Calculated properties

| Formula | Space group | Case | experimental value | Theory | Remark | Result |
|---|---|---|---|---|---|---|
| ordered Sn$_{0.5}$Ge$_{0.5}$ | Pmma | (0 0 1)-oriented surface, 6.3 Å film with H-terminated surfaces | - | RPBE | - | E$_{vac}$ − E$_{VBM}$ 4.89 eV |
| alpha-SnO | P4/nmm | - | a = 3.8, c = 4.82 Å (B10 or B11 type), density 6.25 g/cm³ (tetragonal, PbO (red) type) | PBE+D3(BJ) | - | lattice constant a 3.838 Å; c-axis lattice parameter 4.747 Å; mass density 6.400 g/cc; average nearest-neighbour interatomic distance 2.243 Å; mean spacing of neighbouring layers 4.747 Å |
| ordered CuInS$_{1.5}$Se$_{0.5}$ | C2 | neutral selenium antisite on the sulfur site (SeS) (site 1 of 2), 32-atom cell, μ$_i$ = μ$_i$(pure element) | - | r2SCAN+D3(BJ)+SOC | doubtful: it includes the strain energy of another functional's geometry | formation energy E$_f$ 0.38 eV |
| TiNbCN | R3m | (11-20) surface, 6.2 Å film | - | GGA-PBE | - | average nearest-neighbour interatomic distance 2.050 Å; slab thickness between the outermost nuclei 4.681 Å; shortest interatomic contact 1.967 Å |